crystal; case; method; remark; shortest Si–Ge bond [Å]; maximum bond distance r_max(Si–Ge) [Å]; Si(surface)-O(adsorbate) bond distance [Å]
dimerized (100) face of Si0.5Ge0.5, each dimer carrying OH on its silicon atom and H on its germanium atom, with the OH groups zigzagging from side to side along the row; "surface Si atom (bonded to 3 Ge, and to O of the adsorbate; 2.8 Å below the adsorbate-free surface's top heavy atom) beside reacted H2O2 (split into O (on Si), OH (on Si) and H2O (with OH from the slab, with no bond to the surface)), areal coverage of 0.82 per square nanometer"; r2SCAN+rVV10; "one random arrangement of the alloy; other products may be lower"; 2.37; 2.39; 1.67